DFT results

Crystal, Case, Method, Remark, Number of broken back bonds in the cell
reconstructed C54 TiSi2(001) slab with 5.1 Br per nm² adsorbed, 1.57 nm^2 surface supercell, r²SCAN+rVV10, "a rebuilt layer, which a real surface needn't reach", 15
"W(110), with half a layer of O in threefold hollows (2×1), after adsorbing 14.2 F per nm²", 1.13 nm² cell, r²SCAN+rVV10, "a rebuilt layer, which a real surface needn't reach", 12